Q: What does r2SCAN+rVV10 give for PdRu3 (111) [Pm-3m] (d_slab = 4.4 Å)?
A: The surface energy is 2.46 J/m².

Task: estimate the PW91 result for rutile OsO2 (001) (d_slab = 11.2 Å).
Answer: surface energy 2.06 J/m²

Task: estimate the PET-OMAD-S (machine-learned potential) result for the (11-20) surface of MgSnN2 [P3m1] (3.4 Å film).
Answer: surface energy 1.25 J/m²

Task: estimate the PET-OMat-S (machine-learned potential) result for Ta2Si (101) [I4/mcm] (d_slab = 9.7 Å).
Answer: surface energy 2.52 J/m²

Q: What does rSCAN give for Mg5S3Se2 (11-20) [R3m] (d_slab = 4.1 Å) (remark: doubtful: it includes the strain energy of another functional's geometry)?
A: The surface energy is 0.47 J/m².

Q: What does MACE-MPA-0 (machine-learned potential) give for VCoCu (100) [I4mm] (d_slab = 4.5 Å)?
A: The surface energy is 2.27 J/m².

Task: estimate the DFT (PBE) result for Nb2AsP (010) [Cm] (d_slab = 5.1 Å).
Answer: surface energy 2.41 J/m²

Q: What does DFT (PBE) give for wurtzite BN (10-10) (d_slab = 6.6 Å)?
A: The surface energy is -0.67 J/m².

Q: What does rev-vdW-DF2 give for InBNSb (11-20) [P3m1] (d_slab = 7.2 Å)?
A: The surface energy is 0.37 J/m².

Task: estimate the MACE-MPA-0 (machine-learned potential) result for the (110) surface of Cu [Fm-3m] (5.0 Å film).
Answer: surface energy 1.52 J/m²
In experiments on Cu (Fm-3m), the mean surface energy is 1.78 J/m².

Task: estimate the DFT (PBE) result for CsCl-type CoAl (110) (d_slab = 16.1 Å).
Answer: surface energy 2.12 J/m²

Task: estimate the DFT (PBEsol) result for TaNbO5 (100) [Pmn21] (d_slab = 5.8 Å).
Answer: surface energy 0.73 J/m²

Task: estimate the CHGNet 0.3.0 (machine-learned potential) result for the (111) surface of L12 Ni3Fe [Pm-3m] (6.0 Å film).
Answer: surface energy 1.37 J/m²

Q: What does DFT (PBEsol) give for the (110) surface of zinc-blende BP [F-43m] (20.8 Å film)?
A: The surface energy is 2.21 J/m².

Q: What does PET-MAD-S 1.6 (machine-learned potential) give for the (100) surface of TaTe4 [P4/mcc] (13.3 Å film)?
A: The surface energy is 0.05 J/m².

Q: What does DFT (r2SCAN) give for Ge2Sb2Te5 (010) [Cm] (d_slab = 6.0 Å)?
A: The surface energy is 0.10 J/m².

Task: estimate the PET-OMAD-S (machine-learned potential) result for PtNiSi2 (010) [Pmc21] (d_slab = 17.6 Å).
Answer: surface energy 2.21 J/m²

Task: estimate the SevenNet-0 (machine-learned potential) result for the (11-20) surface of V2CAs [P63/mmc] (6.1 Å film).
Answer: surface energy 1.96 J/m²

Task: estimate the r2SCAN+D3(BJ)-ATM result for Ga3Al2P4As (11-20) [R3m] (d_slab = 3.9 Å) (remark: doubtful: it includes the strain energy of another functional's geometry).
Answer: surface energy 0.82 J/m²

Task: estimate the DFT (PBE) result for Ta2NbC3 (001) [Immm] (d_slab = 4.8 Å).
Answer: surface energy 3.45 J/m²

Task: estimate the DFT (PBEsol) result for GeO2 (001) [I41/amd] (d_slab = 6.8 Å).
Answer: surface energy 1.88 J/m²

Q: What does optB88-vdW give for TiPtSi (010) [Pnma] (d_slab = 9.4 Å) (remark: doubtful: it includes the strain energy of another functional's geometry)?
A: The surface energy is 2.45 J/m².

Task: estimate the DFT (PBE) result for Hf3S4 (001) [C2/m] (d_slab = 5.6 Å) (remark: doubtful: it includes the strain energy of another functional's geometry).
Answer: surface energy 0.41 J/m²

Q: What does SevenNet-0 (machine-learned potential) give for the (001) surface of baddeleyite-type TiO2 [P21/c] (5.0 Å film)?
A: The surface energy is 0.47 J/m².
When TiO2 (rutile, P42/mnm) is measured, the mean surface energy is 2.2 J/m² (surface enthalpy).

Q: What does DFT-LDA give for B1 CsBr (001) (d_slab = 14.4 Å)?
A: The surface energy is 0.15 J/m².

Q: What does DFT (PBE) give for the (11-20) surface of GaBP2 [P3m1] (3.5 Å film)?
A: The surface energy is 0.37 J/m².

Q: What does DFT (PBEsol) give for Mo3Sn (0001) [P63/mmc] (d_slab = 7.0 Å)?
A: The surface energy is 1.69 J/m².

Task: estimate the DFT (PBE) result for the (110) surface of Heusler TiCo2Sn [Fm-3m] (4.3 Å film).
Answer: surface energy 1.53 J/m²

Q: What does DFT (PBE) give for beta-Ge3N4 (0001) [P63/m] (d_slab = 6.2 Å) (remark: doubtful: it includes the strain energy of another functional's geometry)?
A: The surface energy is 1.89 J/m².

Q: What does DFT (PBE) give for the (010) surface of CaHgF4 [Cmmm] (11.1 Å film) (remark: doubtful: it includes the strain energy of another functional's geometry)?
A: The surface energy is 0.40 J/m².

Q: What does DFT (r2SCAN) give for Pt3In2 (0001) [P63/mmc] (d_slab = 20.6 Å) (remark: doubtful: it includes the strain energy of another functional's geometry)?
A: The surface energy is 1.02 J/m².

Q: What does PET-MAD-S 1.6 (machine-learned potential) give for BaCd2Sb2 (10-11) [P-3m1] (d_slab = 3.7 Å)?
A: The surface energy is 0.37 J/m².